Calculated properties

With DFT-HSE06, we obtain for the (001) surface of orthorhombic La2PtPd2 (Immm) (t_film = 4.0 Å) a work function of 2.42 eV.
Calculations on monoclinic In2HfSiO7 (Cm) with DFT-HSE06 yield a mean atomic volume of 13.6 Å3/atom.
Calculations on the (100) surface of tetragonal MoFeRhNi (I-4m2) (t_film = 3.6 Å) with PET-OMat-S (machine-learned potential) yield a surface formation energy of 2.52 J m-2.
Calculations on Ag on the In site in rhombohedral LaPtPdIn (R3m) (1 in every 8 substituted) with DFT-PBEsol yield an electronic density of states near the Fermi level (within about 0.4 eV) of 0.476 states/eV per atom.
Calculations on monoclinic YPdAs2 (C2/m) with v2-sregTM yield an electronic density of states near the Fermi level (within about 0.4 eV) of 0.630 states/eV per atom.
Calculations on the (100) surface of orthorhombic Ga2BN2P (Imm2) (t_film = 6.4 Å) with DFT-PBEsol yield a surface formation energy of 1.22 J m-2.
With r2SCAN+SOC, we obtain for a neutral W antisite on the Mo site (next to 4 Mo and 4 W) in orthorhombic W5Mo3 (Pmm2) (32 atoms per supercell) an electronic density of states near the Fermi level (within about 0.4 eV) of 0.467 states/eV per atom.
Calculations on the neutral Se vacancy (site 8 of 8) in monoclinic Cd5Zn3Se8 (Cm) (32 atoms per supercell) with DFT-r2SCAN yield an average outward relaxation of the first-neighbor shell around the defect of -0.289 angstrom and a largest displacement of a host atom of 0.598 angstrom.
Calculations on Hf on the Sc site (next to 2 As, 3 P and 1 Sb) in triclinic Sc6P3As2Sb (P-1) (1 in every 18 substituted) with DFT-PBEsol yield an electronic density of states near the Fermi level (within about 0.4 eV) of 0.192 states/eV per atom.
With DFT-PBEsol, we obtain for cubic Ca2PtPd (Fm-3m) a computed electronic band gap of 0.00 eV.
Calculations on the (11-20) surface of rhombohedral AcGaF6 (R-3m) (t_film = 10.7 Å) with DFT-r2SCAN yield an ionization energy of 9.42 eV.
Calculations on the (001) surface of cubic NiBiSe (P2_13) (t_film = 12.3 Å) with TM yield an electronic density of states near the Fermi level (within about 0.2 eV) of 0.530 states/eV per atom.
With r2SCAN+rVV10, we obtain for a neutral Al antisite on the Ru site in tetragonal Mo5RuAl2 (P-4m2) (32 atoms per supercell) an electronic density of states near the Fermi level (within about 0.4 eV) of 0.513 states/eV per atom.
Calculations on a neutral Ga antisite on the Zn site (site 3 of 3) in rhombohedral ScZn3GaO6 (R3m) (33-atom simulation cell, with respect to the elemental phases) with r2SCAN+rVV10 (remark: doubtful: it includes the strain energy of another functional's geometry) yield a formation energy of 0.25 eV.
With DFT-HSE06, we obtain for orthorhombic Lu6AsS4 (Cmcm) a formation energy from the elements of -1.74 eV per atom.
With HSEsol, we obtain for the (101) surface of Zr5AlPb2 (I4/mcm) (9.9 Å film) a computed electronic band gap of 0.00 eV.
Calculations on a neutral native O interstitial in monoclinic CaNbSi2O7 (C2) (33 atoms per supercell) with HISS yield an electronic density of states near the Fermi level (within about 0.4 eV) of 0.237 states/eV per atom.
With DFT-r2SCAN, we obtain for the (11-20) surface of rhombohedral Sc2AsSe (R-3m) (t_film = 9.5 Å) a computed electronic band gap of 0.00 eV.
Calculations on the (11-20) surface of rhombohedral NiAgF2 (R-3m) (t_film = 4.4 Å) with DFT-r2SCAN yield a surface formation energy of 0.81 J m-2.
With DFT-r2SCAN, we obtain for the neutral Ag vacancy (site 1 of 2) in monoclinic Ba4Ag2O (P2_1/m) (28 atoms per supercell) an average outward relaxation of the first-neighbor shell around the defect of 0.014 angstrom and a largest displacement of a host atom of 0.156 angstrom.
With SOGGA11, we obtain for BaPdGa6 (P4/mmm) an electronic density of states near the Fermi level (within about 0.4 eV) of 0.326 states/eV per atom.
Calculations on the (110) surface of Heusler TiPd2Al (t_film = 6.6 Å) with DFT-r2SCAN yield a work function of 4.21 eV.
Calculations on Sb on the S site (site 2 of 4) in triclinic HfZr3S4Se4 (P1) (1 in every 8 substituted) with rVV10 (remark: doubtful: it relaxed to a cell whose proportions differ from the given one's by over 8%) yield a computed gap between the highest occupied and lowest unoccupied levels of 0.000 eV.
Calculations on triclinic AgAuIn2Te8 (P-1) with DFT-r2SCAN yield a bulk modulus B0 of 30 GPa.
With HSEsol, we obtain for the (010) surface of Y3Zn2Al3 (Cmcm) (10.5 Å film) an electronic density of states near the Fermi level (within about 0.2 eV) of 0.394 states/eV per atom.
Calculations on a neutral In-on-Sc antisite (site 1 of 2) in Sc4InGeC2 (P-6m2) (32-atom cell) with optB88-vdW yield an electronic density of states near the Fermi level (within about 0.4 eV) of 0.421 states/eV per atom.
Calculations on Sn on the Al site in tetragonal Rh4Al (I4/m) (dopant: Sn, 25%) with vdW-DF-cx yield an electronic density of states near the Fermi level (within about 0.4 eV) of 1.004 states/eV per atom.
With DFT-HSE06, we obtain for a film, in (11-20) orientation, of GdPtP (≈10 Å thick, Gd → Y substitution at the outermost Gd sites) a computed electronic band gap of 0.00 eV.
When Te (phase not stated) is measured, the work function is 4.95 eV (listed as electronic, not thermal, work function). Calculations on the (110) surface of Te (Pm-3m) (8.9 Å film) with WC (remark: doubtful) yield a work function of 4.84 eV.
Calculations on Zn on the In site (9-fold site) in orthorhombic La5In3O (Fmmm) (1 in every 12 substituted) with rev-vdW-DF2 (remark: doubtful: the average over energy may be far from the value at the Fermi level itself, and can even change the other way) yield an electronic density of states near the Fermi level (within about 0.4 eV) of 1.044 states/eV per atom.
With DFT-HSE06, we obtain for hexagonal La2Cu2GeSn (P-6m2) (remark: doubtful: it includes the strain energy of another functional's geometry) a formation energy from the elements of -0.74 eV per atom.
With rVV10, we obtain for a neutral Sn vacancy in Pb2SnBr6 (R-3m) (36-atom cell, from the pure elements) a formation energy of 2.48 eV.